- W Σ3(111) GB + F (interstitial, site 1): r²SCAN (VASP, on a learned potential's structure, coarse mesh) mean segregation energy ΔE_seg per point defect -2.47 eV, specific grain-boundary energy 0.415 J/m^2
- Σ5(310) CSL boundary of Mo (cell enlarged 2-fold) hosting C in interstitial cavity 3: LDA (VASP, on a learned potential's structure) mean segregation energy ΔE_seg per point defect -2.69 eV
- Σ11(113) grain boundary in copper, modeled in a 2-fold cell with sulfur replacing the host atom at the small-volume site: PET-MAD (a learned potential) mean segregation energy ΔE_seg per point defect 0.0428 eV, excess volume 0.824 Å
- (10-15) GB in Ru with C occupying interstitial sites 1 and 2 and S substituting for Ru at the compressed site: PET-MAD (a learned potential) mean segregation energy ΔE_seg per point defect -1.14 eV, specific grain-boundary energy 0.0378 J/m^2, excess volume 0.703 Å
- a Σ7(123) grain boundary in Ir with Cl for its tight atom: r²SCAN mean segregation energy ΔE_seg per point defect -1.79 eV, specific grain-boundary energy 0.486 J/m^2, excess volume 0.978 Å, specific GB resistivity γ 0.7523 fΩ m²
- a Σ5(210) grain boundary in Rh with F in hole 1: PET-MAD (a learned potential) mean segregation energy ΔE_seg per point defect -1.37 eV, excess volume 0.775 Å
- a (10-12) grain boundary in Ru with O for its roomy atom: PET-MAD (a learned potential) mean segregation energy ΔE_seg per point defect 0.00863 eV, specific grain-boundary energy 0.746 J/m^2, excess volume 1.01 Å
- a Σ17(410) grain boundary in Mo with O in hole 1 and O in hole 2 and O for its roomy atom: r²SCAN (our DFT code, relaxing) mean segregation energy ΔE_seg per point defect -2.20 eV, excess volume 1.00 Å, specific GB resistivity γ 1.427 fΩ m²
- Ru grain boundary on (10-13) with its tightly packed Ru atom replaced by S: r²SCAN mean segregation energy ΔE_seg per point defect -0.949 eV, excess volume 0.640 Å, specific GB resistivity γ 0.5461 fΩ m²
- Mo Σ5(100) twist GB, configuration 2, with a tight-site vacancy: PET-MAD (a learned potential) mean segregation energy ΔE_seg per point defect -1.63 eV, specific grain-boundary energy 2.60 J/m^2, excess volume 0.265 Å
- Cu Σ11(332) GB with C segregated to interstitial site 1 in a 2× supercell: PET-MAD (a learned potential) mean segregation energy ΔE_seg per point defect -0.909 eV, excess volume 0.283 Å
- second variant of the (11-23) grain boundary in ruthenium with its loosely packed atom missing: r²SCAN (VASP, on a learned potential's structure, coarse mesh) mean segregation energy ΔE_seg per point defect -0.515 eV, specific grain-boundary energy 3.41 J/m^2